Computed values

Within PBEsol, Mn2Ni3Ge in P6_3/mmc, No. 194 is found to have a bulk modulus B_0 of 168 GPa.
ordered Cd0.5Hg0.5S0.5Se0.5 in Ima2, No. 46 was studied in r2SCAN, where its density ρ equals 6.401 g/cm^3, its avg. NN distance r_NN equals 2.588 Å, its lattice parameter a equals 8.539 Å, its cell length b equals 8.529 Å and its cell parameter along the c axis equals 12.08 Å.
Li3AgAl4O8 in R-3m was studied in r2SCAN+D4, where its lowest q = 0 optical phonon frequency ν_opt (minus sign if imaginary) equals -121.6 cm⁻¹, its relative permittivity ε_r (electronic contribution, averaged over directions) equals 3.274, its n_avg (long-wavelength limit, mean over directions) equals 1.810 and its optical birefringence (extraordinary minus ordinary) equals 0.000.
Within mBJ, germanium(IV) fluoride in I-43m, No. 217 (at 3 GPa) is found to have an absorption edge at α = 10 μm⁻¹ of 9.732 eV, a reflectance (589 nm) of 1.675 %, a n(589 nm) of 1.297, a k at 589 nm of 0.000, a n(193 nm) of 1.343 and a k at 193 nm of 0.000.
Y2FeCoGe4 in C2, No. 5 (+2.25% biaxial strain in the (001) plane) was studied in LDA, where its D(E) averaged from about 0.4 eV below to about 0.4 eV above E_F equals 0.755 states/eV per atom.
Within r2SCAN, RhCu2Al3 in P-3m1, No. 164 is found to have a cell volume per atom of 13 A^3/atom.
Y5Ga3N8 in C222, No. 21 was studied in DD-RSH-CAM, where its computed E_gap equals 2.1 eV.
Within PBEsol, Mg2AlSbN4 in Pmn2_1, No. 31 (-0.75% uniaxial strain along [001]) is found to have a cell volume per atom of 13 A^3/atom.
Within MACE-MPA-0 (machine-learned potential), Ta3PdSi3 in C2/m, No. 12 is found to have a bulk modulus B_0 of 226 GPa.
Within mBEEF, PdCrSe4 in P2/m, No. 10 (spins alternating (001) planes) (remark: doubtful: it includes the strain energy of another functional's geometry) is found to have an energy relative to the FM-initialized state of -2.37 meV per Cr atom.
Within PBEsol, ε-bismuth trioxide (+2% uniaxial strain along [100], other dimensions held) is found to have an absorption edge at α = 10 μm⁻¹ of 3.090 eV, a reflectance (589 nm) of 21.13 %, a n(589 nm) of 2.701, a k at 589 nm of 0.000, a n(193 nm) of 2.027 and a k at 193 nm of 1.796. When unstrained Bi2O3 (P21/c) is measured, the refractive index is 2.48 (at 580 nm).
Within PET-OMat-S (machine-learned potential), Tl2VSCl5 in I4mm (+1% biaxial strain in the (001) plane) is found to have a strain-induced change in total energy of 0.279 meV per atom and a mean in-plane normal stress in the tension-positive convention of 0.162 GPa.
Within PBEsol, Pt2Al3 in P-3m1, No. 164 (+1.2% uniaxial strain along [0001]) is found to have a cell volume per atom of 16 A^3/atom.
Within vdW-DF3-opt2, Mg3Y3RhAgZn in P-6, No. 174 (remark: doubtful) is found to have a D(E) averaged from about 0.2 eV below to about 0.2 eV above E_F of 0.811 states/eV per atom.
ordered MgSnP0.5As1.5 in P1, No. 1 was studied in MACE-MPA-0 (machine-learned potential), where its cell volume per atom equals 28 A^3/atom.
CsKSe in P4/nmm, No. 129 was studied in r2SCAN, where its hole conductivity effective mass (directional harmonic mean) equals 1.740 m0 and its median photon energy of the optical transitions equals 5.737 eV.